First-principles data

We ran PBE on TiVCN (space group P3m1, trigonal) and found that its density of states within about 0.2 eV of the Fermi energy is 0.306 states/eV per atom, its average v<sub>F</sub> is 3.180 10⁵ m/s, its orientationally averaged unscreened plasma frequency is 3.123 eV, its ω<sub>p</sub> (basal plane) is 2.627 eV, its intraband plasma frequency ω<sub>p</sub> (E ∥ c) is 3.932 eV and its mean ρ<sub>0</sub> × λ over crystal directions is 18.46 10⁻¹⁶ Ω m².
When TiIrAl<sub>2</sub> (space group I-4m2, tetragonal) is calculated with PBE, the density of states within about 0.2 eV of the Fermi energy is 0.473 states/eV per atom and the average v<sub>F</sub> is 4.337 10⁵ m/s.
When CdCuP (space group P6<sub>3</sub>/mmc, hexagonal) is calculated with PBEsol, the density of states within about 0.2 eV of the Fermi energy is 0.279 states/eV per atom, the orientationally averaged unscreened plasma frequency is 4.814 eV, the ω<sub>p</sub> (basal plane) is 4.861 eV, the intraband plasma frequency ω<sub>p</sub> (E ∥ c) is 4.720 eV, the mean ρ<sub>0</sub> × λ over crystal directions is 15.96 10⁻¹⁶ Ω m² and the product of resistivity and electron mean free path in the ab plane is 15.40 10⁻¹⁶ Ω m².
When ditantalum silicide (space group I4/mcm, tetragonal) (biaxially strained by +1% in the (110) plane) is calculated with PBEsol, the density of states within about 0.2 eV of the Fermi energy is 0.551 states/eV per atom, the orientationally averaged unscreened plasma frequency is 3.384 eV, the mean ρ<sub>0</sub> × λ over crystal directions is 17.60 10⁻¹⁶ Ω m², the strain energy is 4.186 meV/atom and the mean in-plane stress σ<sub>∥</sub> (positive = tensile) is 4.093 GPa.